We ran r2SCAN+U on a (100) slab of NaCrSi$_{2}$O$_{6}$ [C2/c] (terminated by half a plane of NaCr, with O beneath) and found that its occupied surface-state level above the bulk VBM is 0.70 eV, its offset of the empty surface band minimum below the bulk CBM is 0.52 eV and its average surface stress (f$_{xx}$ + f$_{yy}$)/2 (positive in tension) is -3.1 N/m. When Dy$_\text{Na}$ in NaPbB$_{5}$O$_{9}$ [P2$_{1}$/c] is calculated with r2SCAN with HSE06 band edges (remark: further charges may be stable), the zero-phonon line for hole capture in charge state +1 is 4.55 eV, the E$_{rel}$ (h⁺ capture at q = +1) is 1.17 eV, the average vibrational quantum for hole capture by a center of charge +1 is 69 meV, the classical barrier for nonradiative hole capture in charge state +1 is 2.44 eV, the vertical emission energy for radiative hole capture by the +1 state is 3.38 eV and the free-to-bound emission linewidth at 300 K (hole capture in charge state +1) is 0.72 eV. When O$_\text{Bi}$ in La$_{3}$Cu$_{3}$Bi$_{4}$ [I$\bar{4}$3d] (at the allowed chemical potentials that minimize its formation energy) is calculated with r2SCAN+rVV10 with HSE06 band edges, the formation energy (charge +1, Fermi level at VBM) is 3.82 eV, the formation energy (charge 0, Fermi level at VBM) is 3.90 eV, the formation energy (charge -1, Fermi level at VBM) is 4.52 eV, the formation energy (charge -2, Fermi level at VBM) is 5.24 eV and the formation energy (charge -3, Fermi level at VBM) is 6.25 eV. When the V$_\text{Si}$–O$_\text{N}$ pair in sinoite (disilicon dinitride oxide) is calculated with DFT-HSE06 (remark: O_N–v_Si can rearrange into a lower defect; the host may rearrange around v_Si(-2); v_Si can rearrange into a lower defect), the binding energy for E$_{F}$ = E$_{v}$ + E$_{g}$/2 (positive means attraction) is 3.90 eV. We ran r2SCAN+rVV10 with HSE06 band edges on O$_\text{P}$ in In$_{4}$As$_{3}$P [Pmm2] (at the allowed chemical potentials that minimize its formation energy) and found that its ΔH$_{f}$ (E$_{F}$ = E$_{VBM}$ + E$_{g}$/2) is 1.53 eV. We ran DFT-r2SCAN on a (210) slab of La$_{2}$InGe$_{2}$ [P4/mbm] (In-terminated, with Ge beneath) and found that its work function Φ is 3.81 eV. When Sb$_\text{Ge}$ in TiGeO$_{4}$ [P2$_{1}$/c] is calculated with DFT-HSE06 (remark: further charges may be stable), the (+1/0) defect level above the top of the valence band is 3.04 eV and the (+1/0) defect level below the bottom of the conduction band is 0.19 eV. We ran RPA+ on r2SCAN's orbitals on interstitial P diffusion in ordered zincblende InGaAs$_{2}$ (charge state +1) and found that its activation energy for migration in the (0 0 1) plane is 0.92 eV.